Compound & Space group & Case & Theory & out-of-plane strain ε$_⊥$ for the (001) orientation [%] \\
\hline
tetragonal ordered Hf$_{0.5}$Zr$_{0.5}$O$_2$ & #115 & +1% biaxial strain in the (001) plane & PBEsol & -0.397 \\
tetragonal CrTi$_3$ZrN$_5$ & #107 & -2.4% biaxial strain in the (001) plane & PBEsol & 1.124 \\
tetragonal Ta$_3$Nb$_4$Ru$_7$ & #99 & +2.25% biaxial strain in the (001) plane & PBE & -2.785 \\
rutile tantalum dioxide & #136 & -0.5% biaxial strain in the (001) plane & r2SCAN & 0.455 \\